Simulation summary

| crystal | space group | theory | electronic density of states near the Fermi level (within about 0.2 eV) [states/eV per atom] | mean carrier speed at the Fermi energy [10⁵ m/s] | spin polarisation of the electronic states near the Fermi level [%] | maximum local spin moment [μ_B] |
|---|---|---|---|---|---|---|
| CeSn | I41/amd | DFT-PBEsol | 3.499 | 1.131 | 59.04 | 0.508 |